First-principles data

formula; system; method; remark; reactive adsorption energy from the gas (negative if exothermic) [eV]
SiF₂ adsorbed on OH-terminated amorphous SiO₂ (4.1 OH nm⁻²); coverage 0.69 per nm², reacted: its Si on 1 O and 1 Si, inserted into a surface bond, and in the surface 1 Si-O bond opened; r2SCAN+rVV10; "this method missed its lab check; one small patch, and a learned potential made the glass; the surface is metastable, as it has a lower form; other products may be lower"; -1.83
atomic N on the β-Si₃N₄(0001) surface carrying 6.0 NH₂ and 6.0 NH per nm²; coverage 0.67 per nm², reacted: NH (with H from the surface, on N); HSE06-D3//r2SCAN+rVV10; "not checked against measurements; other products may be lower"; -2.78
HCHO adsorbed on Si(100)-(2×1), with one H on each dimer atom; coverage 0.85 per nm², reacted: CH3O (with H from the surface, on Si); HSE06-D3//r2SCAN+rVV10; "not checked against measurements; other products may be lower"; -2.07
NH3 adsorbed on chlorinated α-Al2O3(0001), with 5.1 terminal Cl and 5.1 bridging OH per nm²; coverage 0.73 per nm², reacted: NH4 (with H from the surface, unbound); HSE06-D3//r2SCAN+rVV10; "not checked against measurements; other products may be lower"; -1.72
SOCl2 adsorbed on bare cubic TaN(100), distorted; coverage 0.65 per nm², reacted: split into SO (on Ta) and 2 × Cl (on Ta), 2 S-Cl bonds opened; rev-vdW-DF2; "the same calculation in r2SCAN+rVV10 missed its lab check; distant slab atoms move, so it may depend on the cell's size; the thin slab distorts; the surface is metastable, as it has a lower form"; -7.44
AlMe2Cl adsorbed on Si0.5Ge0.5(100)-(2×1), with one Cl on each dimer atom; coverage 0.82 per nm², reacted: split into AlCH3Cl2 (with Cl from the surface, on Cl) and CH3 (on Si), 1 Al-C bond opened; rev-vdW-DF2//r2SCAN+rVV10; "not checked against measurements; one random arrangement of the alloy; counts from the monomer, though the vapour can be largely dimers; other products may be lower"; -1.34
GaAs(110) with one OH on each top Ga and one H on each top As, with adsorbed H₂S; coverage 0.74 per nm², reacted: split into SH (on Ga) and H (on O), 1 S-H bond opened; ωB97M-V//r2SCAN+rVV10; "not checked against measurements; the surface is metastable, as it has a lower form; other products may be lower"; -0.58
AlMe3 adsorbed on bare GaN(10-10); coverage 1.01 per nm², reacted: split into AlCH3 (on Ga and N) and 2 × CH3 (on Ga), 2 Al-C bonds opened; rev-vdW-DF2//r2SCAN+rVV10; "not checked against measurements; counts from the monomer, though the vapour can be largely dimers; other products may be lower"; -3.13
MoOCl₄ on clean Co(0001); coverage 1.19 per nm², reacted: split into MoOCl2 (on Co) and 2 × Cl (on Co), 2 Mo-Cl bonds opened; r2SCAN+rVV10; "this method missed its lab check; other products may be lower"; -4.87
Cr(CO)6 adsorbed on bare W(110); coverage 0.88 per nm², reacted: split into CrC5O5 (on W) and CO (on W), 1 Cr-C bond opened; rev-vdW-DF2; "the same calculation in r2SCAN+rVV10 missed its lab check; other products may be lower"; -5.15
HF on clean β-Ga₂O₃(010); coverage 0.73 per nm², reacted: split into F (on Ga) and H (on O), 1 F-H bond opened; HSE06-D3//r2SCAN+rVV10; "not checked against measurements; the surface is metastable, as it has a lower form"; -2.48
GaMe3 adsorbed on bare NiSi(010), in the setting Pnma, whose b is the shortest axis; coverage 0.89 per nm², reacted: split into GaCH3 (on Ni and Si) and 2 × CH3 (on Si), 2 Ga-C bonds opened; vdW-DF2; "not checked against measurements; the thin slab distorts; the surface is metastable, as it has a lower form; other products may be lower"; -2.16
acetic acid adsorbed on bare amorphous InGaZnO4; coverage 0.86 per nm², reacted: split into C2H3O2 (on In and Zn) and H (on O), 1 O-H bond opened; rev-vdW-DF2//r2SCAN+rVV10; "not checked against measurements; one small patch, and a learned potential made the glass; other products may be lower"; -2.00
H2O adsorbed on bare monoclinic HfO2(-111); coverage 0.76 per nm², reacted: split into OH (on Hf) and H (on O), 1 O-H bond opened; RPBE-D3//r2SCAN+rVV10; other products may be lower; -1.28
SiH(NMe2)3 adsorbed on TiN(111), with a full layer of O in the places of the next N; coverage 1.08 per nm², reacted: its Si on 1 O, rearranged, and in the adsorbate 1 Si-H bond opened and 1 N-H bond formed; vdW-DF2; "not checked against measurements; an idealized termination; other products may be lower"; -1.34